gas-phase dissociative ionization e⁻ + SiH3(iPr) → SiH3⁺ + iPr + 2 e⁻ by B2GP-PLYP-D3(BJ)//ωB97X-D3(BJ) (remark: not checked against measurements) => thermochemical threshold energy at 0 K 11.37 eV
the gas-phase dissociative electron attachment e⁻ + FeCpH(CO) → FeCp(CO) + H⁻ by B2GP-PLYP-D3(BJ)//ωB97X-D3(BJ) (remark: not checked against measurements; spin-contaminated) => thermochemical threshold energy at 0 K 2.11 eV